{"compound": "orthorhombic BaEuAl8", "space_group": "Cmmm, no. 65", "method": "DFT-PBE", "energy of formation [eV per atom]": -0.26}